Compound & Case & Functional & Remark & Result \\
\hline
non-crystalline HfO$_{2}$ with 6.7 F atoms per square nanometre & reaction Hf(acac)3* + F* + Sn(acac)2(g) → Hf(acac)4* + SnF(acac)(g) at a top Hf atom (originally bonded to 5 F and 1 O), 1.19 nm² supercell & ωB97M-V//r2SCAN+rVV10 & not checked against measurements; a state may be metastable; crowded by its periodic images; one patch of a glass that a learned potential made; the surface is metastable, as it has a lower form & ligand-uptake reaction energy -0.10 eV \\
Pt(MeCp)Me3 adsorbed on Ru(0001), with a full layer of H in fcc hollows & coverage 0.99 × 10¹⁴ cm⁻², molecular state & r2SCAN+rVV10 & - & Q$_{Bader}$(adsorbate), net 0.07 e; work function shift upon adsorption -0.15 eV \\